zinc-blende AlP (F-43m), -1.6% biaxial strain in the (110) plane; r2SCAN+D3(BJ); energy relative to the unstrained cell 6.227 meV/atom; mean in-plane stress, positive in tension -3.109 GPa
Al (Fm-3m), -0.5% uniaxial strain along [110]; PET-MAD-S 1.6 (machine-learned potential); energy relative to the unstrained cell 0.081 meV/atom; uniaxial stress, positive in tension -0.357 GPa
C (#166), under biaxial strain of +2.4% in the (0001) plane; GFN1-xTB (tight binding); energy relative to the unstrained cell 43.02 meV/atom; mean in-plane stress, positive in tension 31.49 GPa
MgO (Fm-3m), +3% shear strain between [110] and [001]; rigid-ion Morse (force field); energy relative to the unstrained cell 2.814 meV/atom; shear stress 3.155 GPa
zincblende ZnS, under biaxial strain of -1% in the (001) plane; Stillinger-Weber (force field); energy relative to the unstrained cell 1.160 meV/atom; mean in-plane stress, positive in tension -0.984 GPa
wurtzite BP (#186), under biaxial strain of -1% in the (0001) plane; GFN1-xTB (tight binding); energy relative to the unstrained cell 3.283 meV/atom; mean in-plane stress, positive in tension -4.476 GPa
ordered In₀.₅Al₀.₅P (#115), -0.8% [110] uniaxial strain; PBE; energy relative to the unstrained cell 0.356 meV/atom; uniaxial stress, positive in tension -0.550 GPa
ZnBeSeTe (#160), +3% [0001] uniaxial strain; MACE-MPA-0 (machine-learned potential); energy relative to the unstrained cell 7.110 meV/atom; uniaxial stress, positive in tension 3.229 GPa
MgZnO2 (P-6m2), +2% uniaxial strain along [1-100], other dimensions held; rigid-ion Morse (force field); energy relative to the unstrained cell 2.522 meV/atom; uniaxial stress, positive in tension 3.612 GPa
SiGe (P-6m2), -1.2% biaxial strain in the (10-10) plane; SevenNet-l3i5 (machine-learned potential); energy relative to the unstrained cell 2.710 meV/atom; mean in-plane stress, positive in tension -1.663 GPa
B3 BeTe, under biaxial strain of +1.6% in the (001) plane; PET-MAD-S 1.6 (machine-learned potential); energy relative to the unstrained cell 3.585 meV/atom; mean in-plane stress, positive in tension 1.507 GPa
stishovite (SiO₂) (#136), +1% [110] uniaxial strain; non-SCC DFTB (tight binding); energy relative to the unstrained cell 1.437 meV/atom; uniaxial stress, positive in tension 6.077 GPa
D022 Al₃Ta, under biaxial strain of -3.6% in the (110) plane; EAM (force field); energy relative to the unstrained cell 29.84 meV/atom; mean in-plane stress, positive in tension -8.113 GPa
GaP, -3% biaxial (111) strain at constant perpendicular cell length; MACE-MPA-0 (machine-learned potential); energy relative to the unstrained cell 23.53 meV/atom; mean in-plane stress, positive in tension -6.363 GPa
Hf₂Ge (#140), under biaxial strain of -1.2% in the (001) plane; BLYP; energy relative to the unstrained cell 4.829 meV/atom; mean in-plane stress, positive in tension -3.182 GPa
Pt, -1.6% [110] uniaxial strain; PET-OMat-S (machine-learned potential); energy relative to the unstrained cell 2.162 meV/atom; uniaxial stress, positive in tension -2.832 GPa